Calculated properties

## ordered Sn₀.₅Ge₀.₅Te₁.₅Se₀.₅, 2D slab
MACE-MPA-0 (machine-learned potential) results
remark: doubtful: the cell and its end members may not have kept one structure
alloy formation energy referenced to the corresponding SnGeSe₄ and SnGeTe₄ sheets: 10.46 meV per atom